{"formula": "rhombohedral NiMgF6", "sg": "R-3", "xc": "r²SCAN+U", "smallest principal value of the lattice thermal conductivity tensor at 300 K calculated with the r²SCAN functional [W/mK]": 9.39, "κL,max/κL,min (r2SCAN, 300 K)": 1.3, "mean relative spectral width of the phonon modes at 300 K from Boltzmann transport theory at the r²SCAN level [%]": 1.8, "phonon thermal conductivity κph in the direction where it is highest, from the Boltzmann equation with r2SCAN at 300 K [W/mK]": 12.67, "Λ50 at 300 K (phonon BTE, r2SCAN) [nm]": 37.2, "average lattice thermal conductivity κL at 300 K without isotope scattering (Boltzmann transport equation, r2SCAN) [W/mK]": 10.55}